Compound	System	Functional	Remark	log10 k_fwd (k_fwd in s⁻¹, adsorbed reactant) at 250 °C
amorphous SiO2 with 4.1 OH per nm²	reaction O-H* + Hf(NMe2)4 → O-Hf(NMe2)3* + HNMe2 (Hf(NMe2)4 = tetrakis(dimethylamido)hafnium) at a full inhibitor layer of acetic acid (bound by AcOH + OH* → C2H3O2* + H2O; 3.4 per nm²), 1.45 nm² cell, gas at 10 Pa	transition-state theory on HSE06-D3(BJ)//r2SCAN+rVV10	not checked against measurements; from a constrained structure, not a true saddle; one patch of a glass that a learned potential made; the slab has a lower form; with estimated vibrations	1.0